Computed values

Formula & Space group & Theory & Density [g/cc] & Decomposition energy (negative if stable) [meV/atom] & Cohesion energy [eV/atom] \\
\hline
Mn2TiS6 & P-3m1, #164 & r2SCAN+rVV10 & 3.47 & -1 & 4.40 \\